r2SCAN gives Y3AgIn2 in P4/mmm a density of states at the Fermi level of 0.59 per eV per atom.
r2SCAN gives La2MgPd3Al4 in P-4m2 a density of states at the Fermi level of 0.73 per eV per atom.